DFT results

We ran DFT (r2SCAN) on an O atom (bonded to 1 In, 1 Ga and 1 Zn; 3.70 Å from the defect) at an O vacancy with one H 2.9 Å away (charge -1; as H on metal; the missing O was bonded to 2 In, 1 Ga and 1 Zn; the metals nearest to the vacant site are Ga at 1.4 Å, In at 2.0 Å, In at 2.2 Å, Zn at 2.4 Å and Ga at 3.2 Å) in In-Ga-Zn oxide (amorphous, 3:1:1 metal atomic ratio) (remark: such values missed their lab check; a learned potential made the glass; the structure isn't a minimum in HSE06; it may ionize in a larger cell; metals trap two of the electrons, and in HSE06 such forms are almost never as stable as charge +1) and found that its ¹⁷O quadrupolar coupling constant C_Q is 5.36 MHz and its quadrupolar asymmetry is 0.42.
We ran ωB97M-V/C-PCM//B3LYP-D4 on HF-induced cleavage of the Si-C bond of SiF$_3$-CH$_2$NH$_2$ in water (cluster model of an as-deposited or plasma-treated low-k film) (3 additional explicit water molecules, 1 M etchant, associative mechanism) (remark: this method missed its lab check) and found that its Gibbs free energy of association of the separated reactants into the reactant complex at 25 °C is 7.6 kJ mol⁻¹, its activation free energy ΔG‡ from the isolated reactants to TS1 at 25 °C (H transfer with formation of the Si-O bond) is 23.0 kJ mol⁻¹, its G$_{rel}$ of the 1st intermediate (adduct, T = 25 °C, referenced to separated reactants) is -46.1 kJ mol⁻¹, its Gibbs free energy change from the free reactants to the second transition state (formation of the Si–F bond and 3 hydrogen transfers) at 25 °C is -4.2 kJ mol⁻¹, its G(INT2, adduct) − G(separated reactants) at 25 °C is -52.8 kJ mol⁻¹ and its Gibbs free energy of TS3 relative to separated reactants, Si-C cleavage with H transfer, at 25 °C is 51.9 kJ mol⁻¹.
When the (La$_{\mathrm{Al}}$–V$_{\mathrm{O}}$) defect complex in alpha-alumina in R$\bar{3}$c (M$_{tot}$ = 1 μ_B at q = +3, M$_{tot}$ = 0 μ_B at q = +2) is calculated with hybrid DFT (HSE06) (remark: such energies were too low in their lab check), the vertical optical emission energy, conduction band to defect, charge +3 before capture is 6.34 eV and the vertical absorption energy for exciting a valence band electron to the defect at charge +3 is 1.78 eV.
We ran RPBE//r2SCAN+rVV10 on the etch step (*Si)SiCl3 + Cl(g) → *Si• + SiCl4(g) (Cl• breaking the last Si-Si back bond; once the site has reacted with 2 HCl) on H-terminated Si(100)-(2×1), one H per dimer atom (1.18 nm² slab cell) (remark: r2SCAN+rVV10 missed its lab check on barriers; a barrierless path may exist; semilocal DFT tends to lower or remove radicals' barriers; the path was followed in a higher electronic state) and found that its activation energy E$_a$, referenced to the adsorbed state is 0.36 eV, its activation energy of the reverse reaction, measured from the adsorbed products is 2.99 eV and its E$_a$,overall (largest rise from any state to a later one, incl. desorption) is 0.36 eV.
We ran hybrid DFT (HSE06) on one N atom replacing one O atom in amorphous In-Ga oxide (In:Ga atomic ratio 1:5) (arithmetic mean of 5 sites, each with 1 In and 2 Ga adjacent to the replaced O atom) (remark: a learned potential made the glass; not checked against measurements, and a related check on crystals missed) and found that its V_O filling energy per ½N$_2$ (charge 0 vacant, -1 occupied, ε$_F$ at the CBM, negative if energy is released) is -0.52 eV.
We ran r2SCAN-D4/SMD//B3LYP-D4 on the Si-H bond cleavage of cluster SiH$_2$(GeH$_3$)-H (SiGe model) by H2O(aq) helped by NH$_3$ (3 additional explicit water molecules, 1 M etchant, associative mechanism) (remark: this method missed its lab check) and found that its Gibbs free energy of association of the separated reactants into the reactant complex at 25 °C is 30.4 kJ mol⁻¹, its activation free energy ΔG‡ from the isolated reactants to TS1 at 25 °C (H transfer with formation of the Si-O bond) is 68.5 kJ mol⁻¹, its relative Gibbs energy of the intermediate adduct (25 °C, separated reactants taken as zero) is 53.8 kJ mol⁻¹, its free energy of the second transition state (Si–H bond breaking and hydrogen transfer) with respect to the isolated reactants at 25 °C is 78.2 kJ mol⁻¹ and its Gibbs free energy change from the separated reactants to the product complex at 25 °C is -42.2 kJ mol⁻¹.
We ran DFT (r2SCAN) on an O atom (bonded to 2 Ga; 2.53 Å from the defect) at an O vacancy (charge 0; the missing O was bonded to 2 Ga and 1 Zn; nearest metals Ga at 1.2 Å, Ga at 1.5 Å, Zn at 2.7 Å, Ga at 3.5 Å and Zn at 3.6 Å) in amorphous ternary oxide containing gallium and zinc in a mole ratio of 2 to 1 (remark: such values missed their lab check; a learned potential made the glass; includes a lasting rearrangement of the glass; the sign means little, as η is near 1) and found that its ¹⁷O quadrupolar coupling constant C_Q is -4.91 MHz and its quadrupolar asymmetry is 0.95.
When the reaction (O)2Zr(NMe2)2* + H2O → (O)2Zr(NMe2)(OH)* + HNMe2 (co-reactant's ligand exchange; following O-H* + Zr(NMe2)4 → O-Zr(NMe2)3* + HNMe2 and then O-H* + O-Zr(NMe2)3* → (O)2Zr(NMe2)2* + HNMe2; the grafted Zr is bonded to two O and one OH of the surface) on non-crystalline SiO$_2$ bearing 4.1 surface OH groups per nm² (A$_{cell}$ = 1.45 nm²) is calculated with r2SCAN+rVV10 (remark: one patch of a glass that a learned potential made), the E$_{HOMO}$ − E$_{vac}$ of the slab before the reaction step is -5.49 eV, the vacuum-referenced LUMO level of the slab prior to the reaction is -1.26 eV and the transition-state shift in the cell's outward dipole with respect to the surface before the reaction step is -0.34 e Å.
When the recoil ejection of Br from the surface of initially clean Mo(110) surface with Br at a coverage of 10.7 × 10¹⁴ cm⁻² (T = 0 K, cell area A = 0.84 nm², outward recoil ⊥ surface, outermost Br bound to 1 surface Mo) is calculated with RPBE on r2SCAN geometries (remark: the same calculation in r2SCAN missed its lab check on differences between elements' cohesive energies), the unrelaxed removal energy of neutral Br (all atoms fixed) is 1.91 eV.
When a lone Ti atom adsorbed on Pt(111) with both in-plane lattice constants expanded by 1.5% is calculated with RPBE (remark: not checked against measurements), the ΔE$_{hop}$, easy direction is 0.262 eV.
We ran HSE06 on r2SCAN geometries on an O atom (bonded to 2 In and 1 Ga; 2.92 Å from the defect) at an O vacancy (charge +2; the missing O was bonded to 2 In and 1 Ga; nearest metals In at 2.2 Å, In at 2.3 Å, Ga at 2.8 Å, Ga at 3.3 Å and Ga at 3.5 Å) in amorphous ternary oxide containing indium and gallium in a mole ratio of 1 to 2 (remark: such values missed their lab check; a learned potential made the glass; includes a lasting rearrangement of the glass) and found that its ¹⁷O quadrupolar coupling constant C_Q is 6.31 MHz.
When a Ga atom (bonded to 5 O; 3.54 Å from the defect) at an O vacancy (charge 0; the missing O was bonded to 1 In and 2 Ga; nearest metals Ga at 1.5 Å, In at 1.9 Å, Ga at 2.2 Å, Ga at 3.4 Å and Ga at 3.5 Å) in amorphous In-Ga-Zn oxide (In:Ga:Zn = 3:2:1) is calculated with DFT (r2SCAN) (remark: such values missed their lab check; a learned potential made the glass), the nuclear quadrupole coupling constant C_Q of ⁷¹Ga is 12.2 MHz and the quadrupolar asymmetry is 0.82.
When CH3C(CH3)NCHCHN adsorbed on Al-terminated NiAl(100) is calculated with RPBE//rev-vdW-DF2 (remark: the same calculation in rev-vdW-DF2 missed its lab check), the formation energy (gas-phase references: CH$_4$, NH$_3$, H$_2$) is 5.45 eV.
We ran optB88-vdW//rev-vdW-DF2 on the reaction SiClI* → SiCl* + I* on Mo/Si-terminated tetragonal MoSi2(110) (remark: the same calculation in rev-vdW-DF2 missed its lab check; no saddle, as the path falls straight to the products) and found that its energy of the highest point on the proposed path relative to the adsorbed reactant is 0.16 eV.
We ran optB88-vdW on rev-vdW-DF2 geometries on an ordered monolayer of the phosphonic acid C8H19O3P (R-PO(OH)2 → RPO3H* + ½ H2, R = octyl) on bare CoSi2(111), ending in a Si-Co-Si trilayer (3.28 × 10¹⁴ molecules/cm², 2 per cell) (remark: not checked against measurements; noisy by about 0.05 eV) and found that its work function of the unfunctionalized surface is 5.32 eV.
When Ru(hfac)2(CO)2 adsorbed on Ru(0001) precovered with 15.7 Zn per nm² (1.59 nm² cell, hfac: hexafluoroacetylacetonate) is calculated with r2SCAN+rVV10//rev-vdW-DF2 (remark: the same calculation in rev-vdW-DF2 missed its lab check on clean surfaces; the clean surface was searched harder than the layer; it binds differently on the clean surface), the change in adsorbate binding energy from the clean surface (positive = weakened, negative = strengthened) is 3.81 eV.
When initially pristine wurtzite ZnO(10$\bar{1}$0) with HCl adsorbed at 3.0 nm⁻² (1.34 nm² slab cell) is calculated with r2SCAN+rVV10, the highest occupied energy level in the top half of the slab with respect to vacuum is -6.78 eV and the local LUMO energy in the slab's upper half (vacuum level as zero) is -5.03 eV.
We ran LAK ΔSCF on r2SCAN geometries on the metal atom (of those within 4 Å) whose 1s level changes most at interstitial H (charge +1) in In-Ga-Zn oxide (amorphous, 2:3:1 metal atomic ratio) (remark: not checked against measurements; a learned potential made the glass; without the cell's charged background, about 0.2 eV higher per unit of positive charge; some sites include a lasting rearrangement of the glass) and found that its mean Ga 2p core-level binding-energy shift over 20 Ga sites (relative to the Ga mean in the defect-free film) is 0.23 eV, its min. ΔBE(Ga 2p) (20 Ga sites, vs. mean Ga BE of the defect-free film) is -0.18 eV, its E$_b$(Ga 2p, highest of 20 Ga sites) − E$_b$(Ga 2p, defect-free film mean) is 0.66 eV, its average Ga 2p binding energy shift of the 16 Ga atoms coordinated by 4 O, with respect to the Ga average in the defect-free film is 0.27 eV and its average Ga 2p binding energy shift of the 3 Ga atoms coordinated by 5 O, with respect to the Ga average in the defect-free film is -0.02 eV.
When a (111)-oriented surface of BeSe (beryllium selenide) in F$\bar{4}$3m (20.9 Å thick slab, stepped cut, 7.31 × 7.31 Å surface cell, γ = 60°) is calculated with DFT (r2SCAN) (remark: may depend on the slab's thickness; may be a surface state), the lowest of the 2 distinct vacuum-referenced ionization energies is 5.34 eV and the depth of the highest occupied level below the vacuum level, larger of 2 distinct values is 6.21 eV.
When the etch step (*N)2SiF2 + PF3(g) → (*N)SiF3 + *N(PF2) (PF3 breaking the Si-N back bond; once the site has reacted with 1 HF; the site also has a dative bond to *NH2) on β-Si$_3$N$_4$(0001) with NH$_2$ and NH coverages of 6.0 and 6.0 nm⁻² (A$_{cell}$ = 1.50 nm²) is calculated with r2SCAN+rVV10, the E$_{HOMO}$ − E$_{vac}$ of the slab before reaction is -4.59 eV and the E$_{LUMO}$ − E$_{vac}$ of the slab before reaction is -0.72 eV.
We ran HSE06 on r2SCAN geometries on an O atom (bonded to 3 In and 1 Zn; 3.72 Å from the defect) at an O vacancy holding one H (charge -1; as H on metal; the missing O was bonded to 2 In and 2 Zn; nearest metals In at 2.0 Å, Zn at 2.0 Å, In at 2.1 Å, Zn at 2.3 Å and Ga at 3.4 Å) in In-Ga-Zn oxide (amorphous, 2:1:2 metal atomic ratio) (remark: such values missed their lab check; a learned potential made the glass; it may ionize in a larger cell; metals trap two of the electrons, and in HSE06 such forms are almost never as stable as charge +1) and found that its ¹⁷O quadrupolar coupling constant C_Q is 2.52 MHz.
When an In atom (bonded to 5 O; 3.85 Å from the defect) at an O vacancy holding one H (charge +1; as H on metal; the missing O was bonded to 2 In and 1 Zn; nearest metals Zn at 1.8 Å, In at 2.0 Å, In at 2.3 Å, In at 3.2 Å and Zn at 3.5 Å) in amorphous ternary oxide containing indium and zinc in a mole ratio of 1 to 2 is calculated with DFT (r2SCAN) (remark: such values missed their lab check, which had only other elements; a learned potential made the glass), the ¹¹⁵In quadrupole coupling C_Q (eQV_zz/h) is 162 MHz and the quadrupolar asymmetry is 0.65.
We ran r2SCAN+rVV10 on the band of the antisymmetric C-H stretch of CH3 bonded to N (mixed with the C-H stretch of CH3 bonded to N; the 2nd highest in wavenumber of 3 such; 9 modes per cell) at the reacting site after the step Ti(NMe2)4 → Ti(NMe2)3* + NMe2* on bare (111)-oriented Ir (1.0 nm² per periodic cell) (remark: the product may have lower forms) and found that its average bond length for the stretching mode is 1.098 angstrom and its k$_∥$ (Cartesian, interatomic, along the bond) is 28.3 eV/Å².
When an ordered monolayer of the amine C6H7N (R-NH2 → RNH2*, R = phenyl) on Cu(110) (clean surface) (3.19 × 10¹⁴ molecules/cm², 2 per cell) is calculated with optB88-vdW on rev-vdW-DF2 geometries (remark: this kind of calculation missed its lab check; such changes were mostly too negative; noisy by about 0.05 eV; a thicker slab binds a little more weakly), the work function change upon coating is -1.56 eV.